Calculated properties

PtSeTe in P3m1, #156 | MACE-MPA-0 (machine-learned potential) (remark: doubtful: it relaxed to a cell whose proportions differ from the given one's by over 8%) | cell volume per atom 23.9 Å³/atom